Simulation summary

LDA run on tetragonal Na2IF in P4/mmm (remark: doubtful: the cell and its end members may not have kept one structure) finished: ΔE_mix vs. Fm-3m NaI and Fm-3m NaF = 365.9 meV/atom